At the PBEsol (partly with r2SCAN force constants) + T-matrix level, a zirconium-for-gallium substitution in monoclinic gallium sesquioxide (octahedral Ga site, charge +1) (remark: not checked against measurements; the defect's scattering is probably a little low; a charged defect's resonance can depend on the cell's size) shows a lowest phonon resonance frequency (sharp or broad resonance) in the scattering phase shifts of 2.8 THz.